Simulation summary

* Al5PAs3Sb (R3m), Se substituting for As (site 3 of 3), 1 in 12: GGA-PBE a-axis lattice constant 4.104 Å, c-axis length 49.95 Å, mean dopant-site bond length (CN = 4) 2.587 Å, ΔV_atom/V_atom 0.210 %
* In2SeS (P4/mmm): DFT-LDA atomic volume 22.7 Å³ per atom